Calculated properties

[r²SCAN+rVV10] ZrCl2 (C2/m): ΔHf = -1.99 eV atom⁻¹; vs observed: ZrCl2 (phase not stated): formation enthalpy -1.734 eV/atom (298.15 K)
[r²SCAN+rVV10] cubic Na3SbSe4 (I-43m): ΔHf = -0.88 eV atom⁻¹
[r2SCAN] K3NaF4 (Fmm2): ΔHf = -2.90 eV atom⁻¹
[r2SCAN] LuAu2Si2 (I4/mmm): ΔHf = -0.48 eV atom⁻¹
[r²SCAN+rVV10] BaGeO3 (P212121): ΔHf = -2.54 eV atom⁻¹
[r2SCAN] LaPt2B (P6222), without spin polarization: ΔHf = -1.01 eV atom⁻¹
[r2SCAN] HfNiRh6 (P4/mmm): ΔHf = -0.34 eV atom⁻¹
[r2SCAN] SrPtAl (P4/nmm): ΔHf = -0.95 eV atom⁻¹
[r²SCAN+rVV10] Zn2I3Cl (P2221): ΔHf = -0.73 eV atom⁻¹
[PBEsol] CrB-type SrGe: ΔHf = -0.67 eV atom⁻¹
[HSE06+D3] Bi2S2IBr (P21/m): ΔHf = -0.47 eV atom⁻¹
[r2SCAN] BiAuO3 (Pnma): ΔHf = -0.67 eV atom⁻¹
[r2SCAN] Pb4SeBr6 (Cm): ΔHf = -0.97 eV atom⁻¹
[PBE] Zr3Pd (P4/mmm): ΔHf = -0.36 eV atom⁻¹
[r2SCAN] Sr2Tl5In (Amm2): ΔHf = -0.34 eV atom⁻¹
[r2SCAN] PbP (R3m): ΔHf = 0.29 eV atom⁻¹
[r2SCAN] TaRh2Zn (Fm-3m): ΔHf = -0.60 eV atom⁻¹
[r2SCAN] Rh3ZnAl2 (P4/mmm): ΔHf = -0.98 eV atom⁻¹
[r²SCAN+rVV10] LiOH (P4/nmm): ΔHf = -1.66 eV atom⁻¹; vs observed: formation enthalpy -484.93 kJ/mol (298.15 K)
[HSE06] YInGe2O7 (C2): ΔHf = -2.21 eV atom⁻¹
[r2SCAN] GaGeVO6 (C2): ΔHf = -2.10 eV atom⁻¹
[r2SCAN] Sr2ClF3 (P-3m1): ΔHf = -3.86 eV atom⁻¹
[r2SCAN] Sr4Sb2O (I4mm): ΔHf = -1.82 eV atom⁻¹
[r²SCAN+rVV10] RbAu5 (P6/mmm): ΔHf = -0.18 eV atom⁻¹